Computed values

Within r2SCAN, K2NiF4-type SRO214 (at 15 GPa) is found to have a density of states within about 0.2 eV of the Fermi energy of 0.426 states/eV per atom.